Computed values

According to rev-vdW-DF2//r2SCAN+rVV10, the reaction SiHCl3(g) → SiCl3* + H* (dissociative adsorption) at the two atoms of the upper terrace's last dimer (bare Si and bare Si) on clean Si(001)-(2×1) terraces separated by rebonded SB steps (4.73 nm² supercell) (remark: not checked against measurements; the steps were kept buckled, though a level form with spins is lower in some methods) has an adsorption energy before reaction (negative if bound) of -0.45 eV and a reaction energy (from the separated reactants to the product) of -2.16 eV.